DFT results

Mode I cleavage on (101) in titania (space group I41/amd) (anatase, split between layers spaced 1.18 Å apart, with O as the outermost layer on each side) was studied in PBEsol on rescaled r2SCAN geometries (remark: not checked against measurements), where its rigid decohesion energy (sum over both surfaces, no relaxation) equals 2.59 J m-2 and its maximum traction under rigid separation (estimated at the r2SCAN peak-traction opening) equals 24.0 GPa.